First-principles data

zinc-blende GaAs (space group F-43m), Se_As-V_Ga associate, charge -1, spin 1/2, about Cs symmetry, nucleus: As with 4 Ga at 2.45 to 2.47 Å, 4.15 Å from the atom with the most spin, mean of 2 alike; r2SCAN on HSE06 geometries (remark: probably depends on the cell's size; rough, as it's sensitive to the k-mesh); quadrupole coupling eQVzz/h of ⁷⁵As -5.46 MHz
gas-phase e⁻ + MoO2Cl2(OC4H8) → MoO2Cl(OC4H8) + Cl⁺ + 2 e⁻, thf: tetrahydrofuran; B2GP-PLYP-D3(BJ)//ωB97X-D3(BJ) (remark: not checked against measurements); thermochemical threshold energy at 0 K 16.50 eV
adsorbate-free Cu(100), intact adsorbed O2, adsorption density 0.99 nm⁻²; r2SCAN on r2SCAN+rVV10 geometries; work function with the adsorbate 5.01 eV
InP (space group F-43m), ordered alloy with B substituting for 1 of 8 In atoms, F-43m In7BP8 cell, zero net charge, [111] tensile loading, transverse and shear stresses relaxed; r2SCAN (remark: the structure may change to another form before the highest stress); distance between the B-P neighbours that the load stretches most (at 20.3% tensile strain) 4.092 Å; distance between the B-P neighbours that the load stretches most (at 21.4% tensile strain) 4.154 Å; distance between the B-P neighbours that the load stretches most (at 22.8% tensile strain) 4.243 Å; distance between the B-P neighbours that the load stretches most (at 25.3% tensile strain) 4.384 Å
non-crystalline Ga-Zn oxide of metal composition Ga:Zn = 1:1, Ga atom (bonded to 4 O; to 5 O without the defect; 2.10 Å from the defect) at an O vacancy (charge +2; the missing O was bonded to 1 Ga and 3 Zn; nearest metals Ga at 2.1 Å, Zn at 2.7 Å, Zn at 2.8 Å, Zn at 2.9 Å and Ga at 3.2 Å); r2SCAN (remark: such values missed their lab check; a learned potential made the glass; includes a lasting rearrangement of the glass); quadrupole coupling C_Q of ⁷¹Ga 22.4 MHz; field-gradient asymmetry η 0.77
vitreous Al2SiO5, reaction Si-O + H2 → Si-H + H-O of one molecule with one Si-O bond, single site chosen for a low-energy product: bond length 1.61 Å, Si under attack bound to 4 O, departing O bound to 1 Si and 1 Al with a bond angle of 113°; rev-vdW-DF2 on r2SCAN+rVV10 geometries (remark: barely checked against measurements; a learned potential made the glass; other bonds change too; probably about 0.2 eV too low, to judge by coupled cluster on molecules; the search is unsure in glasses with a metal; the highest of 2 saddles); transition-state energy (relative to the free gas and the empty glass) 1.59 eV; activation barrier (from the molecule's lowest state beside the bond) 1.75 eV
non-crystalline In-Ga oxide of metal composition In:Ga = 2:1, O atom (of a hydroxyl; neighbours In at 2.21 Å (which has 6 O), In at 2.27 Å (5 O), In at 2.33 Å (5 O); H at 0.973 Å; 0.97 Å from the defect) at interstitial H (charge -1; as a hydroxyl; nearest metals In at 2.6 Å, In at 2.6 Å, In at 2.8 Å, In at 2.9 Å and In at 3.3 Å); HSE06 ΔSCF on r2SCAN geometries (remark: a learned potential made the glass; metals trap two of the electrons, and in HSE06 such forms are almost never as stable as charge +1; without the cell's charged background, about 0.2 eV higher per unit of positive charge); core-level O 1s binding-energy shift (relative to its element's mean in the defect-free film) 1.48 eV
bixbyite In2O3 (space group Ia-3), Mo_In-O_i associate, charge 0, C1 symmetry, local vibrational mode: the 2nd highest of 6; r2SCAN (remark: its lab check passed, but had no case like this); isotope shift of the harmonic wavenumber (¹⁸O in place of ¹⁶O at the defect's O) -6.4 cm-1; isotope shift of the harmonic wavenumber (¹⁸O in place of ¹⁶O at an O 2.39 Å from the defect's O) -14.7 cm-1
adsorbate-free Ru(0001), band of the Ni-C stretch of C bonded to Ni and O (one mode per cell) at the reacting site after the step Ni(CO)4 → Ni(CO)3* + CO*, slab model with a cell area of 1.0 nm²; PBEsol (remark: such values missed their lab check in r2SCAN+rVV10; the product may have lower forms); harmonic wavenumber 507 cm-1
gas-phase dissociative electron attachment e⁻ + SbH2(NEt2) → SbH2 + NEt2⁻; CCSD(T)//ωB97X-D3(BJ) (remark: not checked against measurements); thermochemical threshold energy at 0 K 1.30 eV
the aqueous cleavage of the Ti-O bond of Ti(OH)3-OTi(OH)3 (a cluster model of TiO2) by acid hydrolysis with H3O⁺, no further explicit waters, etchant at 1 mol/L, hydrolysis; ωB97M-V/SMD//B3LYP-D4 (remark: this method missed its lab check; includes the metal's uptake of water; the metal may hold too few waters; with so few waters the separated reactants lie too high, so the etchant seems too reactive; forms with a further bridge, which can be much lower, were left out); Gibbs energy of the reactant complex relative to the separated reactants (25 °C) -48.8 kJ/mol; Gibbs energy of the transition state relative to the separated reactants (Ti-O breaks and H transfer, 25 °C) 3.5 kJ/mol; Gibbs energy of the product complex relative to the separated reactants (25 °C) -5.1 kJ/mol
β-Si3N4(0001) with 6.0 NH2 and 6.0 NH per nm², etch step (*N)2(*NH)Si(NH2) + HF(g) + H2O(g) → (*N)(*NH)SiF(NH2) + *NH + H2O(g) (HF breaking the Si-N back bond (to *N), with H2O as the proton's relay), 1.50 nm² cell; ωB97M-V//r2SCAN+rVV10 (remark: not checked against measurements); co-adsorption energy of both molecules before reaction (negative if bound) -1.31 eV; reaction energy (from the separated reactants to the separated products) 0.66 eV; reaction energy (from the separated reactants to the separated products, at the best site found) -0.28 eV; reaction energy (from the separated reactants to the adsorbed products, before desorption) 0.14 eV
amorphous In-Ga-Zn oxide (In:Ga:Zn = 1:1:2), O atom (neighbours Zn at 1.92 Å (which has 4 O), Zn at 1.95 Å (4 O), In at 2.02 Å (5 O)), defect-free, quenched sample 5, 1 eV broadening, energy scale calibrated to ZnO's measured peak; r2SCAN with half a core hole (remark: such values missed their lab check; a learned potential made the glass); onset of the O K-edge absorption (where the cross-section reaches 0.25 Mb) 530.82 eV; centroid of the O K-edge absorption (over 528 to 548 eV) 538.80 eV; peak energy of the O K-edge absorption (1st of 4 peaks) 532.5 eV; peak energy of the O K-edge absorption (2nd of 4 peaks) 534.7 eV; peak energy of the O K-edge absorption (3rd of 4 peaks) 538.2 eV; peak energy of the O K-edge absorption (4th of 4 peaks) 543.5 eV
non-crystalline In-Zn oxide of metal composition In:Zn = 1:5, O atom (bonded to 1 In and 3 Zn; to 1 In and 4 Zn without the defect; 2.90 Å from the defect) at interstitial H (charge -1; as H on metal; nearest metals Zn at 1.6 Å, Zn at 1.7 Å, Zn at 2.9 Å, Zn at 3.2 Å and Zn at 3.2 Å); HSE06 on r2SCAN geometries (remark: such values missed their lab check; a learned potential made the glass; usually not the lowest form at this charge; includes a lasting rearrangement of the glass); quadrupole coupling C_Q of ¹⁷O 1.85 MHz
WSi2(112) surface reaction WO2Cl2* → WO2Cl* + Cl* (tetragonal structure, Si-terminated slab, 8.0 at./nm² of preadsorbed Cl), periodic surface cell of 1.24 square nanometres; rev-vdW-DF2 (remark: this method missed its lab check on clean surfaces' barriers; the surface itself rearranges; the layer rearranges into a higher form than its reference, and a lower one may exist; an adsorbed state may be short-lived; the layer has a lower arrangement that the search missed; the saddle has no imaginary mode on a rigid slab; may include a further rebuilding of the surface); activation barrier from the adsorbed reactant 0.14 eV
diamond cubic Si (space group Fd-3m), B on Si's site next to Se on Si's site, net spin 0 μB at charge +1 and 1 μB at charge 0; r2SCAN (remark: this method missed its lab check); transition level above valence band (+1/0) 0.54 eV; transition level below conduction band (+1/0) 0.24 eV
β-Ga2O3 (space group C2/m), In on Ga's site next to Zn on Ga's site, charge 0, spin 1/2, on the Ga site with 4 O at a mean 1.84 Å and the Ga site with 6 O at a mean 2.00 Å, about Cs symmetry, nucleus: O with 1 Zn at 2.02 Å and 2 Ga at 2.05 Å, with the most spin; HSE06; isotropic ¹⁷O hyperfine coupling a -51.5 MHz; axial ¹⁷O hyperfine coupling b (A∥ = a + 2b) -128 MHz; quadrupole coupling eQVzz/h of ¹⁷O -13.6 MHz; field-gradient asymmetry η 0.01; net spin on the atom (in its Voronoi cell) 0.869 electrons; net s spin on the atom (in its PAW sphere) 0.013 electrons
otherwise H-terminated diamond (110) surface, reaction NH3(g) → NH2* + H* (dissociative adsorption) at two bonded surface atoms (bare C and bare C), 1.07 nm² simulation cell; transition-state theory on rev-vdW-DF2//r2SCAN+rVV10 (remark: r2SCAN+rVV10 missed its lab check on barriers); log10 of the rate of crossing the barrier in s⁻¹ (from the gas at 1 Torr, per free site, 700 °C) -3.2; log10 of the rate of crossing the barrier in s⁻¹ (from the gas at 1 Torr, per free site, 900 °C) -2.3; log10 of the rate of crossing the barrier in s⁻¹ (from the gas at 1 Torr, per free site, 1100 °C) -1.6
non-crystalline Ga-Zn oxide of metal composition Ga:Zn = 1:5, Ga atom (neighbours O at 1.84, 1.85 and 1.86 Å; H at 1.62 Å; nearest metal Zn at 3.02 Å; 1.62 Å from the defect) at an O vacancy holding two H (charge +2; as one H on metal and a hydroxyl; the missing O was bonded to 2 Ga and 1 Zn; nearest metals Ga at 1.7 Å, Zn at 2.0 Å, Ga at 2.9 Å, Zn at 3.0 Å and Ga at 3.3 Å); LAK ΔSCF on r2SCAN geometries (remark: not checked against measurements; a learned potential made the glass; without the cell's charged background, about 0.2 eV higher per unit of positive charge); core-level Ga 2p binding-energy shift (relative to its element's mean in the defect-free film) 0.44 eV
conversion of adsorbed HCOOH and adsorbed bromine into adsorbed HCOO and adsorbed HBr on Mo(111); r2SCAN+rVV10//rev-vdW-DF2 (remark: the same calculation in rev-vdW-DF2 missed its lab check; the path's real top is probably higher; only an estimate, as no saddle converged); activation barrier from the separately adsorbed reactants 1.66 eV
cleavage of the Zr–O bond by H2O2 (O–O bond retained) in water for the ZrF3-OZr(OH)3 cluster model of ZrO2, plus 3 explicit H2O, etchant conc. 1 M, route beginning with attachment of the incoming group to the metal; ωB97M-V/C-PCM//B3LYP-D4 (remark: this method missed its lab check; in ωB97M-V/SMD it lies below a neighboring minimum, so is no barrier from that side; includes the metal's uptake of water; the metal may hold too few waters; forms with a further bridge, which can be much lower, were left out); Gibbs energy of the third transition state relative to the separated reactants (H transfer, 25 °C) -155.1 kJ/mol
hexagonal La2O3, Bi_La, spin state with total moment 0 μB for defect charge 0 and 1 μB for defect charge -1, metastable form of the defect at charge 0; HISS (remark: one charge is never the lowest (negative U); from an extrapolated curve; such barriers missed their lab check, and real ones can be far lower); classical capture barrier from the configuration-coordinate curves (electron capture at charge 0) 0.03 eV; Marcus capture barrier (electron capture at charge 0) 0.02 eV
Ga vacancy near the pseudomorphic Al0.5Ga0.5N/GaN(0001) interface, 1.6 Å into the GaN from interface 2, the N face, (000-1), of GaN against Al0.5Ga0.5N, at a site bonded to 4 N, Fermi level at the VBM of GaN, against α-Ga; r2SCAN (remark: one site in one model; a broken-symmetry spin state; not checked against measurements); formation energy (charge +1) 7.47 eV
added Ir atom in a-Ta2O5, charge state q = +2, lowest-energy site per supercell, averaged over supercells; r2SCAN (remark: this method missed its lab check; a learned potential made the glass); distance from Ir to its nearest atom 1.96 Å
sapphire (Al2O3), Te_O, spin magnetic moments of 0 and 1 μB in charge states +6 and +5, respectively; r2SCAN (remark: it has rearranged away from the named sites; the same atoms are lower as another defect; an unsure charge correction; such barriers missed their lab check, and real ones can be far lower); classical capture barrier from the configuration-coordinate curves (hole capture at charge +5) 0.15 eV; Marcus capture barrier (hole capture at charge +5) 0.17 eV
the gas-phase protolysis SnCl2I2 + HI → SnClI3 + HCl; transition-state theory with Eckart tunneling on PBE0-D3(BJ)//ωB97X-D3(BJ) (remark: the same calculation in ωB97M-V missed its lab check on rates); log10 of the rate constant in cm³ molecule⁻¹ s⁻¹ (100 °C, high-pressure limit) -21.7; log10 of the rate constant in cm³ molecule⁻¹ s⁻¹ (200 °C, high-pressure limit) -20.0; log10 of the rate constant in cm³ molecule⁻¹ s⁻¹ (300 °C, high-pressure limit) -18.9; log10 of the rate constant in cm³ molecule⁻¹ s⁻¹ (400 °C, high-pressure limit) -18.1
adsorbate-free NiAl(110), ordered monolayer of the amine C4H11N (R-NH2 → RNH2*, R = butyl), grafting density 4.33 molecules/nm², 1 per simulation cell; rev-vdW-DF2 (remark: this kind of calculation missed its lab check; such changes were mostly too negative); change in work function on coating -2.89 eV
wurtzite AlN (space group P63mc), C_N-Ge_Al associate, charge -1, spin 1/2, about Cs symmetry, nucleus: Ge with 1 C at 1.91 Å and 3 N at 2.02 to 2.05 Å, part of the defect and with the most spin; r2SCAN on HSE06 geometries (remark: this charge is never the stable one; the isotropic part lacks core polarization); isotropic ⁷³Ge hyperfine coupling a -495 MHz; axial ⁷³Ge hyperfine coupling b (A∥ = a + 2b) -10.2 MHz
luzonite Ga0.75Al0.25As (space group P-43m), N_As, ordered compound, μ_i set to the pure elements; r2SCAN with HSE06 band edges (remark: not checked against measurements); formation energy with Fermi level in mid gap 1.03 eV; most stable charge with Fermi level in mid gap 0.00 e
1T-HfS2 (space group P-3m1), interstitial Ti; HSE06 (remark: a lower state may be missing; a less sure level; may be too deep; less sure for a partly filled d or f shell; this method missed its lab check); transition level above valence band (+2/+1) 1.67 eV; transition level below conduction band (+2/+1) 0.19 eV
adsorbate-free W(110), Cl atom (bonded to 3 W of the surface) of the adsorbed product of the step TiCl4 → TiCl3* + Cl*, adsorption density 0.88 nm⁻²; r2SCAN on r2SCAN+rVV10 geometries (remark: the product may have lower forms); Bader charge of Cl (ground state) -0.63 e; Bader charge of Cl (with the core hole, counting its charge) -0.12 e; adsorbate's gain of Bader electrons with the core hole (which overstates the charge transfer) 0.55
polar orthorhombic HfO2 (space group Pca21), Sc_Hf, charge +1, spin 1, about C1 symmetry, nucleus: Hf with 7 O at 2.09 to 2.22 Å, 2.14 Å from the atom with the most spin; r2SCAN on HSE06 geometries (remark: a lower, rearranged state exists; the electron may be partly the host's own); net spin on the atom (in its Voronoi cell) -0.014 electrons